Computed values

We ran r2SCAN+rVV10 shifted to the HSE06 gap on orthorhombic IrF6 and found that its refractive index at 589 nm (along a) is 1.95, its refractive index at 589 nm (along b) is 1.94 and its refractive index at 589 nm (along c) is 1.95.
When monoclinic Rb3LiCe2S6 [C2/m] is calculated with r2SCAN+rVV10 shifted to the HSE06 gap, the refractive index at long wavelengths is 2.25, the electronic permittivity is 5.07, the refractive index at 589 nm is 2.50, the birefringence at long wavelengths is 0.176, the birefringence at 589 nm is 0.314 and the onset of direct absorption at 1 per μm is 2.61 eV.
When rhombohedral Ba2Pt6GaGe [R-3m] is calculated with DFT-r2SCAN, the quadrupole coupling size (Ga) is 50.7 MHz, the highest NQR line (Ga) is 25.4 MHz, the field gradient Vzz (Ge) is 10.8 ×10²¹ V/m², the field gradient's asymmetry (Ge) is 0.00, the quadrupole coupling size (Ge) is 51.0 MHz and the highest NQR line (Ge) is 8.50 MHz.
We ran DFT-r2SCAN on triclinic Ni5Pd4Cu2 [P-1] and found that its volume is 12.4 Å³ per atom.
We ran DFT-r2SCAN on hexagonal Y2(SeO3)3 [P63/m] and found that its bulk modulus is 12 GPa.
When monoclinic TlCdVBr6 [C2] is calculated with r2SCAN+U+rVV10, the formation energy is -0.99 eV per atom.
We ran DFT-r2SCAN on tetragonal ZrSiSe [P4/nmm] and found that its mean Bader charge (Zr) is 1.71 e, its mean Bader charge (Si) is -0.63 e and its mean Bader charge (Se) is -1.09 e.
We ran r2SCAN shifted to the HSE06 gap on rhombohedral Ca2AcBiO6 [R3] and found that its onset of direct absorption at 1 per μm is 3.79 eV, its calculated onset above band gap is 0.49 eV, its onset of direct absorption at 10 per μm is 3.86 eV, its direct absorption at 589 nm is 0.00 per μm and its efficiency of an ideal solar cell 0.5 μm thick by direct absorption is 0.2 %.
We ran DFT-r2SCAN on hexagonal Y8AuIn3 [P63mc] and found that its mean Bader basin volume (Y) is 20.1 Å³, its mean Bader basin volume (Au) is 42.4 Å³ and its mean Bader basin volume (In) is 44.7 Å³.
We ran r2SCAN+rVV10 on CsTi3Bi5 [P6/mmm] and found that its permittivity at 633 nm (ε1) is 6.3 and its permittivity at 633 nm (ε2) is 8.4.
When rhombohedral Y8CAs3Te4 [R-3m] is calculated with r2SCAN+rVV10, the shear modulus is 51.4 GPa, the Young's modulus is 127 GPa, the Poisson ratio is 0.23, the density is 5.92 g/cm³, the hydrostatic bulk modulus is 78.5 GPa and the universal anisotropy index is 0.55.
When trigonal In2ZrF6 [P-3m1] is calculated with DFT-r2SCAN, the nearest neighbours (Zr–F) is 2.02 Å and the nearest neighbours (In–F) is 2.30 Å.
When W2Fe3Pt4 [C2/m] is calculated with DFT-r2SCAN, the magnetisation is 0.64 T and the spin polarisation at Fermi level is -55 %.
We ran r2SCAN+rVV10 on NaAc2US6 [R3] and found that its electron effective mass is 13.00 electron masses.
We ran r2SCAN+rVV10 on triclinic Ni(O2)2(SO4)2 [P-1] and found that its electrons per atom (filled shells, Ni 3d) is 8.0, its band centre from the Fermi level (filled shells, Ni 3d) is -3.79 eV, its electrons per atom (filled shells, S 3p) is 1.2, its band centre from the Fermi level (filled shells, S 3p) is -7.32 eV, its electrons per atom (filled shells, O 2p) is 4.4 and its band centre from the Fermi level (filled shells, O 2p) is -4.48 eV.
We ran r2SCAN+rVV10 on Ca2MgZnBi4 [I-4m2] and found that its interband ε2 (0.5 eV) is 11, its interband ε2 (0.75 eV) is 7.9, its interband ε2 (1 eV) is 6.4, its interband ε2 (1.25 eV) is 4.4, its interband ε2 (1.5 eV) is 5.3 and its interband ε2 (2 eV) is 9.6.